First-principles data

Formula  Symmetry  Case  Functional  Substitutional energy [eV]
CsYbCl3  R-3m, #166  Rb_{Cs} defect, 1 in 7  r²SCAN  0.3